Simulation summary

(210)-oriented D03 GaFe₃ surface / r²SCAN / surface energy 1.97 J/m²
Y3Zn2Al (P-3m1), (11-20) surface / r2SCAN+rVV10 / surface energy 1.34 J/m²
Ti3O4 (I4/mmm), (100) surface / r²SCAN / surface energy 1.08 J/m²
(110)-oriented tetragonal Au₄Cu₅ surface (I4/mmm, no. 139) / r²SCAN / surface energy 1.06 J/m²
(11-2)-oriented monoclinic OsHg₇Cu₁₆Si₈Te₂₄S₈ surface (Cm, no. 8) / r2SCAN+rVV10 / surface energy 0.48 J/m²
(110)-oriented tetragonal Ti₂N₂F surface (I4/mmm, no. 139) / r²SCAN / surface energy 1.07 J/m²
(20-21)-oriented hexagonal Ga₂InNi₃ surface (P6/mmm, no. 191), nonmagnetic calculation / r²SCAN / surface energy 1.56 J/m²
(0001)-oriented trigonal lithium zirconium nitride surface (P-3m1, no. 164) / LDA / surface energy 0.62 J/m²